Computed values

CuZn₃ (I4/mmm) was studied in HSE03+SOC, where its D(E) averaged from about 0.2 eV below to about 0.2 eV above E_F equals 0.250 states/eV per atom and its average band velocity magnitude at E_F equals 11.45 10⁵ m/s. ordered ZnIn₀.₅Ga₀.₅ (P4/mmm) was studied in r2SCAN+rVV10, where its D(E) averaged from about 0.2 eV below to about 0.2 eV above E_F equals 0.327 states/eV per atom. SrNiP (P6̄m2) was studied in HISS, where its D(E) averaged from about 0.2 eV below to about 0.2 eV above E_F equals 0.294 states/eV per atom and its average band velocity magnitude at E_F equals 7.532 10⁵ m/s. Within DFT-HSE06, AgScZr2 (Pmm2) (on the lattice of MgScZr2) is found to have a D(E) averaged from about 0.2 eV below to about 0.2 eV above E_F of 0.978 states/eV per atom and an average band velocity magnitude at E_F of 2.654 10⁵ m/s. Within AM05, Ta₃Mo₃Pt₂ (R32) is found to have a D(E) averaged from about 0.2 eV below to about 0.2 eV above E_F of 1.030 states/eV per atom. Within DFT-PBEsol, GaAl₅ (P3̄m1) is found to have a D(E) averaged from about 0.2 eV below to about 0.2 eV above E_F of 0.390 states/eV per atom, a direction-averaged ω_p of 11.54 eV, an in-plane Drude plasma frequency of 11.41 eV, a bare c-axis plasma frequency ω_p,c of 11.80 eV, an orientationally averaged ρλ figure of merit of 5.462 10⁻¹⁶ Ω m² and an in-plane ρλ product of 5.523 10⁻¹⁶ Ω m². NbVMo₂ (Imm2) was studied in WC, where its D(E) averaged from about 0.2 eV below to about 0.2 eV above E_F equals 0.674 states/eV per atom and its average band velocity magnitude at E_F equals 5.442 10⁵ m/s. ZrAu₂Al (Fm3̄m) was studied in DFT-PBEsol, where its D(E) averaged from about 0.2 eV below to about 0.2 eV above E_F equals 0.345 states/eV per atom, its average band velocity magnitude at E_F equals 6.982 10⁵ m/s, its Hill shear modulus equals 21.99 GPa, its E_Hill equals 62.95 GPa, its C11 equals 165.8 GPa and its C12 equals 145.9 GPa. Within SOGGA, EuMn2Sb2 (P-3m1) (remark: not the ground state) is found to have a D(E) averaged from about 0.2 eV below to about 0.2 eV above E_F of 1.490 states/eV per atom, a spin polarisation of the electronic states near the Fermi level of 3.47 % and a largest atomic spin magnetic moment of 6.478 μB. HfTi₂C₂N (P3m1) was studied in r2SCAN-L, where its D(E) averaged from about 0.2 eV below to about 0.2 eV above E_F equals 0.221 states/eV per atom. Within DFT (LDA), HfMoSi₂C₄ (P3m1) is found to have a D(E) averaged from about 0.2 eV below to about 0.2 eV above E_F of 0.378 states/eV per atom. Within DFT (LDA), BaCuAlSi₂ (I4̄m2) (-0.8% axial strain in the [001] direction) is found to have a D(E) averaged from about 0.2 eV below to about 0.2 eV above E_F of 0.219 states/eV per atom, a strain energy per atom of 0.267 meV per atom and a uniaxial tensile stress (negative in compression) of -0.823 GPa. Within DFT-PBEsol, L12 NbRu₃ (+2% axial strain in the [001] direction) is found to have a D(E) averaged from about 0.2 eV below to about 0.2 eV above E_F of 1.090 states/eV per atom, an average band velocity magnitude at E_F of 4.866 10⁵ m/s, a strain energy per atom of 4.176 meV per atom and a uniaxial tensile stress (negative in compression) of 5.074 GPa. AuAg₅ (P6̄2m) was studied in DFT-HSE06, where its D(E) averaged from about 0.2 eV below to about 0.2 eV above E_F equals 0.238 states/eV per atom. Cu₃Al (I4/mmm) (same cell size and shape as Co₃Al) was studied in DFT-HSE06, where its D(E) averaged from about 0.2 eV below to about 0.2 eV above E_F equals 0.213 states/eV per atom and its average band velocity magnitude at E_F equals 14.71 10⁵ m/s. Within GAM, Cu₆InSn (P6̄m2) is found to have a D(E) averaged from about 0.2 eV below to about 0.2 eV above E_F of 0.306 states/eV per atom. Within DFT-r2SCAN, ScRhFeCd (F4̄3m) is found to have a D(E) averaged from about 0.2 eV below to about 0.2 eV above E_F of 1.382 states/eV per atom, an average band velocity magnitude at E_F of 1.847 10⁵ m/s, a spin polarisation of the electronic states near the Fermi level of -64.74 % and a largest atomic spin magnetic moment of 2.962 μB. Within optB86b-vdW, Ta₂W₂Ag (I4/mmm) is found to have a D(E) averaged from about 0.2 eV below to about 0.2 eV above E_F of 0.875 states/eV per atom. Within r2SCAN+rVV10, Ga₃AlSb₃N (Pmm2) is found to have a D(E) averaged from about 0.2 eV below to about 0.2 eV above E_F of 0.087 states/eV per atom. CuPd₂ (I4/mmm) was studied in DFT-HSE06, where its D(E) averaged from about 0.2 eV below to about 0.2 eV above E_F equals 0.380 states/eV per atom and its average band velocity magnitude at E_F equals 8.394 10⁵ m/s. Within DFT (LDA), TiSnSe4 (C2/m) (-1.2% biaxial strain in the (100) plane) is found to have a D(E) averaged from about 0.2 eV below to about 0.2 eV above E_F of 0.389 states/eV per atom, a strain energy per atom of 1.799 meV per atom and a mean in-plane stress σ_∥ (positive = tensile) of -1.180 GPa. NbTiMo₄ (Cmm2) was studied in DFT-HSE06, where its D(E) averaged from about 0.2 eV below to about 0.2 eV above E_F equals 0.626 states/eV per atom. Within DFT-PBEsol, Zn2SnPbSb4 (I-4) (at 1.5 GPa) is found to have a D(E) averaged from about 0.2 eV below to about 0.2 eV above E_F of 0.085 states/eV per atom. Mn₂SnS₄ (Cmmm) (under +2.25% shear between [010] and [100]) was studied in DFT-PBEsol, where its D(E) averaged from about 0.2 eV below to about 0.2 eV above E_F equals 0.119 states/eV per atom, its largest atomic spin magnetic moment equals 4.110 μB, its strain energy per atom equals 1.102 meV per atom and its tangential stress equals 0.835 GPa.